DFT results

- oxygen-vacancy–hydrogen complex near the interface of SiO₂-capped GaN(11̄00), distance from interface 1 into the amorphous SiO₂: 0.7 Å: DFT-HSE06 (remark: one site in one model; the passivant doesn't stay bonded at the defect; not checked against measurements) H passivation (binding) energy vs. interstitial H at 4.6 Å depth in amorphous SiO₂, EF − EV = 0 in GaN, positive if bound -0.26 eV